We ran mBJ on HgCdZn2Te4 (space group P-4m2) and found that its hole eff. mass (directional harmonic avg.) is 0.268 m_e.
When LaKO2 (space group R3m, No. 160) is calculated with r2SCAN meta-GGA, the ρ is 4.629 g/cm³, the mean NN distance is 2.546 Å, the cell length a is 3.685 Å, the unit cell dimension c is 19.22 Å and the ⟨d_NN⟩ (La site, 6-fold coordination) is 2.453 Å. As measured, LaKO2 (α-NaFeO2 type, R-3m) has a density of 4.72 g/cm³ (X-ray density).
When Tl2MgS4 (space group R-3m, No. 166) is calculated with r2SCAN+D3(BJ), the CBM effective mass is 0.13 m_e.
When MnBa2H7 (space group Cm, No. 8) (in the Ba2ReH7 lattice) is calculated with HSE06 hybrid DFT, the calculated smallest direct gap is 2.803 eV.
When CuNiLa2C (space group P4/mmm, No. 123) (in the La2NiZnC lattice) is calculated with DFT (PBEsol), the electronic DOS in a window of about ±0.2 eV centered on the Fermi energy is 0.837 states/eV per atom, the max. atomic spin moment m_s is 0.000 μ_B, the direction-averaged Drude plasma frequency is 4.212 eV, the intraband plasma energy for polarisation parallel to the basal plane is 3.472 eV, the c-axis unscreened plasma energy is 5.396 eV and the direction-averaged ρλ is 11.53 10⁻¹⁶ Ω m².
We ran MACE-MPA-0 (machine-learned potential) on SnPbSSe (space group P2/m, No. 10) ((010)-plane biaxial strain: +1.6%) and found that its V/N is 28.2 Å³ per atom.
We ran MACE-MPA-0 (machine-learned potential) on In6AlAs6Sb (space group R3m) and found that its V/N is 29.6 Å³ per atom.
We ran r2SCAN meta-GGA on Ca4Au4BiSb3 (space group P-43m) and found that its electronic DOS in a window of about ±0.4 eV centered on the Fermi energy is 0.076 states/eV per atom.
We ran DFT (PBEsol) on CuNi2W (space group P4/mmm, No. 123) and found that its direction-averaged ρλ is 8.908 10⁻¹⁶ Ω m², its product of resistivity and electron mean free path in the ab plane is 8.371 10⁻¹⁶ Ω m², its c-axis resistivity scaling figure of merit (ρ_0λ) is 10.22 10⁻¹⁶ Ω m², its ν_H is 0.318, its aggregate compressional wave velocity V_P is 5.315 km/s and its transverse acoustic velocity v_T in polycrystalline form is 2.744 km/s.
We ran MACE-MPA-0 (machine-learned potential) on Mn8N (space group Fm-3m) (remark: without LO-TO splitting) and found that its maximum zone-center phonon frequency (no LO-TO splitting) is 544 cm^-1.
We ran r2SCAN+SOC on Nb2Hf2CN3 (space group Cmmm, No. 65) and found that its electronic DOS in a window of about ±0.2 eV centered on the Fermi energy is 0.302 states/eV per atom.
When Sc2AsSe (space group C2/m, No. 12) is calculated with DFT (PBEsol), the electronic DOS in a window of about ±0.4 eV centered on the Fermi energy is 0.417 states/eV per atom.
We ran DFT (PBEsol) on Ti5Ta3 (space group P4/mmm, No. 123) (remark: doubtful: it relaxed to a cell whose proportions differ from the given one's by over 8%) and found that its V/N is 16.9 Å³ per atom.
We ran WC on SrVZnF6 (space group P312) and found that its E_form is -2.98 eV atom⁻¹.
When Be3Hg2ZnS6 (space group P3m1) is calculated with MS0, the hole eff. mass (directional harmonic avg.) is 0.619 m_e.
We ran PET-MAD-S 1.6 (machine-learned potential) on Ga3PN2 (space group Cmc21, No. 36) (in the Ga3AsN2 lattice) (remark: without LO-TO splitting) and found that its maximum zone-center phonon frequency (no LO-TO splitting) is 580 cm^-1.